Calculated properties

compound & space group & experimental value & method & heat of formation [eV per atom] \\
\hline
Ti$_{2}$ZrO$_{6}$ & I-42d, tetragonal & - & r2SCAN & -3.42 \\
SnGaMgLi & P4mm, tetragonal & - & r2SCAN & -0.19 \\
TaSeS & Cm & - & r2SCAN & -1.07 \\
AgI$_{3}$ & Immm, orthorhombic & - & r2SCAN+rVV10 & -0.11 \\
WCdBa$_{2}$O$_{6}$ & P-3m1, trigonal & - & HSE06 & -2.22 \\
Ru2Al2Si & I4/mmm & - & r2SCAN & -0.67 \\
orthorhombic SZO & Pnma, orthorhombic & formation enthalpy = -1767.3 kJ/mol (298 K) & r2SCAN+rVV10 & -3.65 \\
SnCaCs$_{2}$O$_{4}$ & I-4, tetragonal & - & r2SCAN & -2.06 \\
Al$_{2}$ThC$_{2}$ & P-3m1, trigonal & - & vdW-DF3-opt2 & -0.35 \\
BiPbPd$_{2}$ & P-6m2, hexagonal & - & r2SCAN & -0.29 \\
ThSi & Pnma & formation enthalpy = -126 kJ/mol (298 K) & r2SCAN & -0.72 \\
Mg$_{4}$As$_{2}$Se & Fd-3m, cubic & - & r2SCAN+rVV10 & -0.89 \\
RhOs$_{2}$ & Cmcm, orthorhombic & - & PBE & 0.00 \\
Al$_{2}$Lu$_{2}$SrO$_{7}$ & Ima2, orthorhombic & - & r2SCAN & -3.45 \\
AuCs$_{2}$Sb & Cmcm, orthorhombic & - & r2SCAN+rVV10 & -0.62 \\
benitoite-type TiBaSi$_{3}$O$_{9}$ & - & - & r2SCAN & -3.20 \\
BeV$_{2}$C$_{2}$ & P6$_{3}$/mmc, hexagonal & - & LDA & -0.42 \\
ordered Ge$_{0.8}$Si$_{0.2}$ & I4$_{1}$/a, tetragonal & - & r2SCAN+rVV10 & 0.01 \\
BiCa$_{2}$ & I4/mmm, tetragonal & - & r2SCAN & -0.93 \\
lithium aluminium hydride & I-4, tetragonal & LiAlH4 (P21/c): formation enthalpy = -116.3 kJ/mol, or -0.2009 eV/atom (298.15 K) & r2SCAN & -0.18 \\
Lu$_{2}$S & R-3m, rhombohedral & - & r2SCAN & -1.34 \\
HgIBr & Cmc21 & - & HSE06+D3 & -0.44 \\
K$_{2}$TaO$_{6}$P & Pnma, orthorhombic & - & r2SCAN+rVV10 & -2.72 \\
BiSbO3 & Pna21 & - & r2SCAN & -1.36 \\
AlZn$_{3}$CuCa & P-6m2, hexagonal & - & PBEsol & -0.23 \\
W$_{6}$Ba$_{3}$P$_{7}$ & Amm2, orthorhombic & - & r2SCAN & -0.56 \\
HgLi$_{2}$SiTe$_{4}$ & I-4, tetragonal & - & HSE06 & -0.57 \\
CrHfB$_{2}$ & Amm2, orthorhombic & - & r2SCAN & -0.57 \\
CdLi$_{2}$B$_{2}$ & P-6m2, hexagonal & - & r2SCAN & -0.21 \\
Sn$_{2}$PdNb$_{4}$Si & I4/mcm, tetragonal & - & r2SCAN & -0.44 \\
TlRhZrMg & F-43m, cubic & - & r2SCAN+rVV10 & -0.32 \\
RhSi & Pnma & RhSi (P213): formation enthalpy = -122.17 kJ/mol, or -0.63312 eV/atom & r2SCAN & -0.85 \\